Calculated properties

Pd2IrSe6 in C2/m, #12 was studied in r2SCAN+rVV10 (remark: metallic, and in good metals electrons carry most of the heat), where its ratio of bulk modulus to shear modulus equals 2.07, its vl equals 3.64 km s⁻¹, its transverse speed of sound equals 1.97 km s⁻¹, its average speed of sound equals 2.20 km s⁻¹, its Debye temperature equals 241 K and its amorphous limit of the lattice thermal conductivity equals 0.57 W m⁻¹ K⁻¹.
Nd3AlS6 in Cmc2_1, #36 was studied in r2SCAN+rVV10, where its VB1–VB2 splitting equals 0.01 eV.
Within DFT (r2SCAN), YSnO2N in P6_3cm, #185 is found to have a slope of Eg versus pressure of 35.9 meV/GPa, a calculated volumetric deformation potential of the energy gap of -6.15 eV, a calculated change in the smallest direct energy gap per unit volumetric strain of -6.88 eV and a K of 171 GPa.
Within DFT (r2SCAN), KV2AsO8 in C2/m, #12 is found to have a dNN(V–O) of 1.61 Å, a dNN(As–O) of 1.82 Å and a dNN(K–O) of 2.81 Å.
TiNbSi in P-62m, #189 was studied in DFT (r2SCAN), where its worst-axis resistivity scaling figure of merit ρ0 × λ equals 32.7 ×10⁻¹⁶ Ω m².
Within r2SCAN+rVV10, Cs2RuI2F4 in C2/m, #12 is found to have a ΔE_hull of 56 meV per atom, an atomisation energy per atom of 3.64 eV per atom, a volumetric mass density of 4.66 g cm⁻³ and a ΔHf (incl. SOC) of -2.008 eV per atom.
Within r2SCAN+rVV10, La5Al2Te2 in Cmce, #64 is found to have a mean Bader effective charge QB of La of 1.19 e, a mean Bader effective charge QB of Al of -1.54 e and a mean Bader effective charge QB of Te of -1.44 e.
Within DFT (r2SCAN), YMgPt2Ga2 in P-3m1 is found to have an unscreened intraband plasma energy of 6.09 eV, a lowest unscreened intraband plasma energy over electric-field directions of 5.54 eV, a lowest plasmon frequency of 14.29 eV, a plasmonic FOM (−Re ε/Im ε) at 633 nm of 0.79, an opaque-surface solar absorptance α_sol of 34 % and a luminous transmittance of a 10 nm thick film of 47 %.